DFT results

Task: estimate the r2SCAN meta-GGA result for CaCu5-type LaCo₅.
Answer: g(EF) 0.77 per eV per atom

Task: estimate the r2SCAN meta-GGA result for CaLa₂Ru in R3m.
Answer: g(EF) 0.58 per eV per atom